Q: What does binary-encounter-Bethe (BEB) theory on Hartree-Fock orbitals with an ωB97M-V threshold give for gaseous CoCl2(py) (name: dichloro(pyridine)cobalt) (remark: not checked against measurements; its ionization threshold is unsure; Hartree-Fock's electronic state may differ from DFT's)?
A: The Maxwellian electron-impact ionization rate coefficient at Te = 2 eV is 4.2e-16 m³/s, the Maxwellian electron-impact ionization rate coefficient at Te = 3 eV is 3.7e-15 m³/s, the Maxwellian electron-impact ionization rate coefficient at Te = 5 eV is 2.5e-14 m³/s and the Maxwellian electron-impact ionization rate coefficient at Te = 10 eV is 1.3e-13 m³/s.

Q: What does binary-encounter-Bethe (BEB) theory on Hartree-Fock orbitals with an ωB97M-V threshold give for gaseous SF4 (name: sulfur tetrafluoride) (remark: not checked against measurements)?
A: The Maxwellian electron-impact ionization rate coefficient at Te = 2 eV is 1.6e-17 m³/s, the Maxwellian electron-impact ionization rate coefficient at Te = 3 eV is 2.2e-16 m³/s, the Maxwellian electron-impact ionization rate coefficient at Te = 5 eV is 2.5e-15 m³/s and the Maxwellian electron-impact ionization rate coefficient at Te = 10 eV is 2.2e-14 m³/s.

Q: What does binary-encounter-Bethe (BEB) theory on Hartree-Fock orbitals with an ωB97M-V threshold give for gaseous GaH2(OH) (name: dihydrido(hydroxo)gallium) (remark: not checked against measurements)?
A: The Maxwellian electron-impact ionization rate coefficient at Te = 2 eV is 8.3e-17 m³/s, the Maxwellian electron-impact ionization rate coefficient at Te = 3 eV is 8.2e-16 m³/s, the Maxwellian electron-impact ionization rate coefficient at Te = 5 eV is 6.1e-15 m³/s and the Maxwellian electron-impact ionization rate coefficient at Te = 10 eV is 3.4e-14 m³/s.

Q: What does binary-encounter-Bethe (BEB) theory on Hartree-Fock orbitals with an ωB97M-V threshold give for gaseous Al(GeH3)Cl2 (name: dichloro(germyl)aluminium) (remark: not checked against measurements)?
A: The Maxwellian electron-impact ionization rate coefficient at Te = 2 eV is 2.7e-16 m³/s, the Maxwellian electron-impact ionization rate coefficient at Te = 3 eV is 2.5e-15 m³/s, the Maxwellian electron-impact ionization rate coefficient at Te = 5 eV is 1.8e-14 m³/s and the Maxwellian electron-impact ionization rate coefficient at Te = 10 eV is 9.7e-14 m³/s.

Q: What does binary-encounter-Bethe (BEB) theory on Hartree-Fock orbitals with an ωB97M-V threshold give for gaseous TaCl4(OiPr) (name: tetrachloro(isopropoxo)tantalum) (remark: not checked against measurements; Hartree-Fock's electronic state may differ from DFT's)?
A: The Maxwellian electron-impact ionization rate coefficient at Te = 2 eV is 2.8e-16 m³/s, the Maxwellian electron-impact ionization rate coefficient at Te = 3 eV is 3.1e-15 m³/s, the Maxwellian electron-impact ionization rate coefficient at Te = 5 eV is 2.5e-14 m³/s and the Maxwellian electron-impact ionization rate coefficient at Te = 10 eV is 1.5e-13 m³/s.

Q: What does binary-encounter-Bethe (BEB) theory on Hartree-Fock orbitals with an ωB97M-V threshold give for gaseous TiF4(PMe3) (name: tetrafluoro(trimethylphosphine)titanium) (remark: not checked against measurements; Hartree-Fock's electronic state may differ from DFT's)?
A: The Maxwellian electron-impact ionization rate coefficient at Te = 2 eV is 1.8e-16 m³/s, the Maxwellian electron-impact ionization rate coefficient at Te = 3 eV is 1.7e-15 m³/s, the Maxwellian electron-impact ionization rate coefficient at Te = 5 eV is 1.4e-14 m³/s and the Maxwellian electron-impact ionization rate coefficient at Te = 10 eV is 8.9e-14 m³/s.

Task: estimate the binary-encounter-Bethe (BEB) theory on Hartree-Fock orbitals with an ωB97M-V threshold result for gaseous AsH(OH) (name: hydrido(hydroxo)arsenic) (remark: not checked against measurements).
Answer: Maxwellian electron-impact ionization rate coefficient at Te = 2 eV 2.9e-16 m³/s, Maxwellian electron-impact ionization rate coefficient at Te = 3 eV 1.9e-15 m³/s, Maxwellian electron-impact ionization rate coefficient at Te = 5 eV 1e-14 m³/s and Maxwellian electron-impact ionization rate coefficient at Te = 10 eV 4.6e-14 m³/s

Task: estimate the binary-encounter-Bethe (BEB) theory on Hartree-Fock orbitals with an ωB97M-V threshold result for gaseous (CF3)2CHOH (name: hexafluoroisopropanol) (remark: not checked against measurements).
Answer: Maxwellian electron-impact ionization rate coefficient at Te = 2 eV 2.5e-17 m³/s, Maxwellian electron-impact ionization rate coefficient at Te = 3 eV 3.6e-16 m³/s, Maxwellian electron-impact ionization rate coefficient at Te = 5 eV 4.3e-15 m³/s and Maxwellian electron-impact ionization rate coefficient at Te = 10 eV 3.9e-14 m³/s

Q: What does binary-encounter-Bethe (BEB) theory on Hartree-Fock orbitals with an ωB97M-V threshold give for gaseous TiCl4 (name: titanium tetrachloride) (remark: not checked against measurements; Hartree-Fock's electronic state may differ from DFT's)?
A: The Maxwellian electron-impact ionization rate coefficient at Te = 2 eV is 1.8e-16 m³/s, the Maxwellian electron-impact ionization rate coefficient at Te = 3 eV is 2e-15 m³/s, the Maxwellian electron-impact ionization rate coefficient at Te = 5 eV is 1.7e-14 m³/s and the Maxwellian electron-impact ionization rate coefficient at Te = 10 eV is 9.7e-14 m³/s.

Q: What does binary-encounter-Bethe (BEB) theory on Hartree-Fock orbitals with an ωB97M-V threshold give for gaseous SeHPh (name: hydrido(phenyl)selenium) (remark: not checked against measurements)?
A: The Maxwellian electron-impact ionization rate coefficient at Te = 2 eV is 8e-16 m³/s, the Maxwellian electron-impact ionization rate coefficient at Te = 3 eV is 5.1e-15 m³/s, the Maxwellian electron-impact ionization rate coefficient at Te = 5 eV is 2.8e-14 m³/s and the Maxwellian electron-impact ionization rate coefficient at Te = 10 eV is 1.3e-13 m³/s.

Q: What does binary-encounter-Bethe (BEB) theory on Hartree-Fock orbitals with an ωB97M-V threshold give for gaseous c-C4H2F6 (name: 1,1,2,2,3,3-hexafluorocyclobutane) (remark: not checked against measurements; its ionization threshold is unsure)?
A: The Maxwellian electron-impact ionization rate coefficient at Te = 2 eV is 3.2e-17 m³/s, the Maxwellian electron-impact ionization rate coefficient at Te = 3 eV is 4.3e-16 m³/s, the Maxwellian electron-impact ionization rate coefficient at Te = 5 eV is 4.8e-15 m³/s and the Maxwellian electron-impact ionization rate coefficient at Te = 10 eV is 4.1e-14 m³/s.

Task: estimate the binary-encounter-Bethe (BEB) theory on Hartree-Fock orbitals with an ωB97M-V threshold result for gaseous SnCl3(NEtMe) (name: trichloro(ethylmethylamido)tin) (remark: not checked against measurements).
Answer: Maxwellian electron-impact ionization rate coefficient at Te = 2 eV 3.9e-16 m³/s, Maxwellian electron-impact ionization rate coefficient at Te = 3 eV 3.5e-15 m³/s, Maxwellian electron-impact ionization rate coefficient at Te = 5 eV 2.5e-14 m³/s and Maxwellian electron-impact ionization rate coefficient at Te = 10 eV 1.4e-13 m³/s

Q: What does binary-encounter-Bethe (BEB) theory on Hartree-Fock orbitals with an ωB97M-V threshold give for gaseous FeBr (name: iron monobromide) (remark: not checked against measurements; Hartree-Fock's electronic state may differ from DFT's; a ground state's spin is unsure)?
A: The Maxwellian electron-impact ionization rate coefficient at Te = 2 eV is 6e-16 m³/s, the Maxwellian electron-impact ionization rate coefficient at Te = 3 eV is 3.6e-15 m³/s, the Maxwellian electron-impact ionization rate coefficient at Te = 5 eV is 1.8e-14 m³/s and the Maxwellian electron-impact ionization rate coefficient at Te = 10 eV is 7.3e-14 m³/s.

Q: What does binary-encounter-Bethe (BEB) theory on Hartree-Fock orbitals with an ωB97M-V threshold give for gaseous LaCl3(AsH3) (name: (arsine)trichlorolanthanum) (remark: not checked against measurements; Hartree-Fock's electronic state may differ from DFT's)?
A: The Maxwellian electron-impact ionization rate coefficient at Te = 2 eV is 3.9e-16 m³/s, the Maxwellian electron-impact ionization rate coefficient at Te = 3 eV is 3.8e-15 m³/s, the Maxwellian electron-impact ionization rate coefficient at Te = 5 eV is 2.7e-14 m³/s and the Maxwellian electron-impact ionization rate coefficient at Te = 10 eV is 1.4e-13 m³/s.

Q: What does binary-encounter-Bethe (BEB) theory on Hartree-Fock orbitals with an ωB97M-V threshold give for gaseous Ru(acac)3 (name: tris(acetylacetonato)ruthenium) (remark: not checked against measurements; Hartree-Fock's electronic state may differ from DFT's)?
A: The Maxwellian electron-impact ionization rate coefficient at Te = 2 eV is 1.5e-15 m³/s, the Maxwellian electron-impact ionization rate coefficient at Te = 3 eV is 9.5e-15 m³/s, the Maxwellian electron-impact ionization rate coefficient at Te = 5 eV is 5.6e-14 m³/s and the Maxwellian electron-impact ionization rate coefficient at Te = 10 eV is 2.9e-13 m³/s.

Task: estimate the binary-encounter-Bethe (BEB) theory on Hartree-Fock orbitals with an ωB97M-V threshold result for gaseous ZrCl3(NEt2) (name: trichloro(diethylamido)zirconium) (remark: not checked against measurements; Hartree-Fock's electronic state may differ from DFT's).
Answer: Maxwellian electron-impact ionization rate coefficient at Te = 2 eV 4e-16 m³/s, Maxwellian electron-impact ionization rate coefficient at Te = 3 eV 3.8e-15 m³/s, Maxwellian electron-impact ionization rate coefficient at Te = 5 eV 2.8e-14 m³/s and Maxwellian electron-impact ionization rate coefficient at Te = 10 eV 1.6e-13 m³/s

Task: estimate the binary-encounter-Bethe (BEB) theory on Hartree-Fock orbitals with an ωB97M-V threshold result for gaseous Zr(NEtMe)3 (name: tris(ethylmethylamido)zirconium) (remark: not checked against measurements; Hartree-Fock's electronic state may differ from DFT's).
Answer: Maxwellian electron-impact ionization rate coefficient at Te = 2 eV 2.9e-15 m³/s, Maxwellian electron-impact ionization rate coefficient at Te = 3 eV 1.3e-14 m³/s, Maxwellian electron-impact ionization rate coefficient at Te = 5 eV 5.8e-14 m³/s and Maxwellian electron-impact ionization rate coefficient at Te = 10 eV 2.6e-13 m³/s

Task: estimate the binary-encounter-Bethe (BEB) theory on Hartree-Fock orbitals with an ωB97M-V threshold result for gaseous HfF3Cl (name: chlorotrifluorohafnium) (remark: not checked against measurements; Hartree-Fock's electronic state may differ from DFT's).
Answer: Maxwellian electron-impact ionization rate coefficient at Te = 2 eV 5.8e-17 m³/s, Maxwellian electron-impact ionization rate coefficient at Te = 3 eV 7.2e-16 m³/s, Maxwellian electron-impact ionization rate coefficient at Te = 5 eV 6.5e-15 m³/s and Maxwellian electron-impact ionization rate coefficient at Te = 10 eV 4.4e-14 m³/s

Q: What does binary-encounter-Bethe (BEB) theory on Hartree-Fock orbitals with an ωB97M-V threshold give for gaseous SiH2(CO) (name: carbonyldihydridosilicon) (remark: not checked against measurements)?
A: The Maxwellian electron-impact ionization rate coefficient at Te = 2 eV is 3.7e-16 m³/s, the Maxwellian electron-impact ionization rate coefficient at Te = 3 eV is 2.4e-15 m³/s, the Maxwellian electron-impact ionization rate coefficient at Te = 5 eV is 1.2e-14 m³/s and the Maxwellian electron-impact ionization rate coefficient at Te = 10 eV is 5.5e-14 m³/s.

Q: What does binary-encounter-Bethe (BEB) theory on Hartree-Fock orbitals with an ωB97M-V threshold give for gaseous SiH3Et (name: ethylsilane) (remark: not checked against measurements)?
A: The Maxwellian electron-impact ionization rate coefficient at Te = 2 eV is 1.5e-16 m³/s, the Maxwellian electron-impact ionization rate coefficient at Te = 3 eV is 1.5e-15 m³/s, the Maxwellian electron-impact ionization rate coefficient at Te = 5 eV is 1.2e-14 m³/s and the Maxwellian electron-impact ionization rate coefficient at Te = 10 eV is 6.7e-14 m³/s.

Q: What does binary-encounter-Bethe (BEB) theory on Hartree-Fock orbitals with an ωB97M-V threshold give for gaseous AlMe3(PMe3) (name: trimethyl(trimethylphosphine)aluminium) (remark: not checked against measurements)?
A: The Maxwellian electron-impact ionization rate coefficient at Te = 2 eV is 8.3e-16 m³/s, the Maxwellian electron-impact ionization rate coefficient at Te = 3 eV is 5.9e-15 m³/s, the Maxwellian electron-impact ionization rate coefficient at Te = 5 eV is 3.6e-14 m³/s and the Maxwellian electron-impact ionization rate coefficient at Te = 10 eV is 1.8e-13 m³/s.

Q: What does binary-encounter-Bethe (BEB) theory on Hartree-Fock orbitals with an ωB97M-V threshold give for gaseous ZnCl2(NHMe2) (name: dichloro(dimethylamine)zinc) (remark: not checked against measurements)?
A: The Maxwellian electron-impact ionization rate coefficient at Te = 2 eV is 4e-16 m³/s, the Maxwellian electron-impact ionization rate coefficient at Te = 3 eV is 3.4e-15 m³/s, the Maxwellian electron-impact ionization rate coefficient at Te = 5 eV is 2.2e-14 m³/s and the Maxwellian electron-impact ionization rate coefficient at Te = 10 eV is 1.1e-13 m³/s.

Task: estimate the binary-encounter-Bethe (BEB) theory on Hartree-Fock orbitals with an ωB97M-V threshold result for gaseous c-C2H4O (name: ethylene oxide) (remark: not checked against measurements).
Answer: Maxwellian electron-impact ionization rate coefficient at Te = 2 eV 1.3e-16 m³/s, Maxwellian electron-impact ionization rate coefficient at Te = 3 eV 1.1e-15 m³/s, Maxwellian electron-impact ionization rate coefficient at Te = 5 eV 7.4e-15 m³/s and Maxwellian electron-impact ionization rate coefficient at Te = 10 eV 4.1e-14 m³/s

Q: What does binary-encounter-Bethe (BEB) theory on Hartree-Fock orbitals with an ωB97M-V threshold give for gaseous AlMe3(NMe3) (name: trimethyl(trimethylamine)aluminium) (remark: not checked against measurements)?
A: The Maxwellian electron-impact ionization rate coefficient at Te = 2 eV is 6.9e-16 m³/s, the Maxwellian electron-impact ionization rate coefficient at Te = 3 eV is 5e-15 m³/s, the Maxwellian electron-impact ionization rate coefficient at Te = 5 eV is 3.1e-14 m³/s and the Maxwellian electron-impact ionization rate coefficient at Te = 10 eV is 1.6e-13 m³/s.

Task: estimate the binary-encounter-Bethe (BEB) theory on Hartree-Fock orbitals with an ωB97M-V threshold result for gaseous TeCl (name: tellurium monochloride) (remark: not checked against measurements).
Answer: Maxwellian electron-impact ionization rate coefficient at Te = 2 eV 4.6e-16 m³/s, Maxwellian electron-impact ionization rate coefficient at Te = 3 eV 3.1e-15 m³/s, Maxwellian electron-impact ionization rate coefficient at Te = 5 eV 1.7e-14 m³/s and Maxwellian electron-impact ionization rate coefficient at Te = 10 eV 7.2e-14 m³/s

Q: What does binary-encounter-Bethe (BEB) theory on Hartree-Fock orbitals with an ωB97M-V threshold give for gaseous GeCl3(StBu) (name: (tert-butanethiolato)trichlorogermane) (remark: not checked against measurements)?
A: The Maxwellian electron-impact ionization rate coefficient at Te = 2 eV is 4.2e-16 m³/s, the Maxwellian electron-impact ionization rate coefficient at Te = 3 eV is 4e-15 m³/s, the Maxwellian electron-impact ionization rate coefficient at Te = 5 eV is 2.9e-14 m³/s and the Maxwellian electron-impact ionization rate coefficient at Te = 10 eV is 1.6e-13 m³/s.

Task: estimate the binary-encounter-Bethe (BEB) theory on Hartree-Fock orbitals with an ωB97M-V threshold result for gaseous SiCpMe3 (name: (cyclopentadienyl)trimethylsilane) (remark: not checked against measurements).
Answer: Maxwellian electron-impact ionization rate coefficient at Te = 2 eV 7.2e-16 m³/s, Maxwellian electron-impact ionization rate coefficient at Te = 3 eV 5e-15 m³/s, Maxwellian electron-impact ionization rate coefficient at Te = 5 eV 3.1e-14 m³/s and Maxwellian electron-impact ionization rate coefficient at Te = 10 eV 1.6e-13 m³/s

Task: estimate the binary-encounter-Bethe (BEB) theory on Hartree-Fock orbitals with an ωB97M-V threshold result for gaseous TiCpMe (name: (cyclopentadienyl)(methyl)titanium) (remark: not checked against measurements; Hartree-Fock's electronic state may differ from DFT's).
Answer: Maxwellian electron-impact ionization rate coefficient at Te = 2 eV 1.2e-15 m³/s, Maxwellian electron-impact ionization rate coefficient at Te = 3 eV 6.3e-15 m³/s, Maxwellian electron-impact ionization rate coefficient at Te = 5 eV 3.1e-14 m³/s and Maxwellian electron-impact ionization rate coefficient at Te = 10 eV 1.4e-13 m³/s

Q: What does binary-encounter-Bethe (BEB) theory on Hartree-Fock orbitals with an ωB97M-V threshold give for gaseous TaCl4(OtBu) (name: (tert-butoxo)tetrachlorotantalum) (remark: not checked against measurements; its ionization threshold is unsure; Hartree-Fock's electronic state may differ from DFT's)?
A: The Maxwellian electron-impact ionization rate coefficient at Te = 2 eV is 3.1e-16 m³/s, the Maxwellian electron-impact ionization rate coefficient at Te = 3 eV is 3.4e-15 m³/s, the Maxwellian electron-impact ionization rate coefficient at Te = 5 eV is 2.8e-14 m³/s and the Maxwellian electron-impact ionization rate coefficient at Te = 10 eV is 1.6e-13 m³/s.

Task: estimate the binary-encounter-Bethe (BEB) theory on Hartree-Fock orbitals with an ωB97M-V threshold result for gaseous Al(acac) (name: (acetylacetonato)aluminium) (remark: not checked against measurements).
Answer: Maxwellian electron-impact ionization rate coefficient at Te = 2 eV 1.3e-15 m³/s, Maxwellian electron-impact ionization rate coefficient at Te = 3 eV 6.5e-15 m³/s, Maxwellian electron-impact ionization rate coefficient at Te = 5 eV 3e-14 m³/s and Maxwellian electron-impact ionization rate coefficient at Te = 10 eV 1.3e-13 m³/s

Q: What does binary-encounter-Bethe (BEB) theory on Hartree-Fock orbitals with an ωB97M-V threshold give for gaseous YCl3(OH2) (name: aquatrichloroyttrium) (remark: not checked against measurements; Hartree-Fock's electronic state may differ from DFT's)?
A: The Maxwellian electron-impact ionization rate coefficient at Te = 2 eV is 2.8e-16 m³/s, the Maxwellian electron-impact ionization rate coefficient at Te = 3 eV is 2.8e-15 m³/s, the Maxwellian electron-impact ionization rate coefficient at Te = 5 eV is 2e-14 m³/s and the Maxwellian electron-impact ionization rate coefficient at Te = 10 eV is 1.1e-13 m³/s.

Q: What does binary-encounter-Bethe (BEB) theory on Hartree-Fock orbitals with an ωB97M-V threshold give for gaseous Sb(OEt) (name: ethoxoantimony) (remark: not checked against measurements)?
A: The Maxwellian electron-impact ionization rate coefficient at Te = 2 eV is 6.6e-16 m³/s, the Maxwellian electron-impact ionization rate coefficient at Te = 3 eV is 3.9e-15 m³/s, the Maxwellian electron-impact ionization rate coefficient at Te = 5 eV is 2e-14 m³/s and the Maxwellian electron-impact ionization rate coefficient at Te = 10 eV is 8.8e-14 m³/s.